Computed values

a carbon dangling bond (C on a top-layer Si site, with three C neighbors) near the interface between SiO2 and the polar faces of 4H-SiC (model 4) (0.9 Å into the 4H-SiC from interface 1, the Si face, (0001), of 4H-SiC against SiO2, total charge 0, reaction: among the atoms of C• + NH3, a step that breaks Si-N and forms C-N) was studied in RPBE + transition-state theory with a kT/h prefactor (remark: one path at one site in one model; a more direct path may be much lower; not checked against measurements), where its log10 of the forward rate per second (at 125 °C) equals 7.7 and its log10 of the forward rate per second (at 400 °C) equals 10.1.